Computed values

r2SCAN meta-GGA gives a dilute Ta impurity in Ni3Sn4 (C2/m) (remark: it replaces Sn; with a chemical potential of 0.0 eV for the replaced atom) a heat of solution from its element of 0.82 eV.